First-principles data

Compound  System  Functional  Remark  Activation free energy at 25 °C (largest rise from the reactants or any earlier minimum) [kJ mol⁻¹]  log10 of the Eyring rate constant per bond (s⁻¹) at 25 °C and 1 M etchant
aqueous Si(CH2SiH3)(OH)2-NHSiH3 + H2F3⁻ reaction (Si–N cleavage, SiCN cluster model)  3 further explicit waters, etchant at 1 mol/L, associative path  ωB97M-V/C-PCM//B3LYP-D4  this method missed its lab check; ωB97M-V's Si-N barriers are far below those from measured etch rates  63.5  1.7
wet-chemical oxidation of SiGe by aqueous peracetic acid as modeled at the Ge-H bond of the Ge(GeH3)(SiH3)2-H cluster  3 further explicit waters, etchant at 1 mol/L, one-step oxidation  LC-ωPBE-D3(BJ)/SMD//B3LYP-D4  this method missed its lab check; B3LYP-D4 and ωB97M-V disagree, so the saddle may be misplaced; ωB97M-V's barriers for Ge and SiGe are far above those from measured etch rates  137.3  -11.3